[HSE06 with independent particles] orthorhombic CdSiAsP [I212121], wavelength: 589: ion-clamped IPA dielectric constant computed on HSE06 bands = 9.16